Computed values

cubic Laves phase ZrV₂, biaxially strained by -2.4% in the (001) plane by PBEsol => lowest Γ-point phonon frequency excluding acoustic modes (imaginary reported as negative) 100.5 cm^-1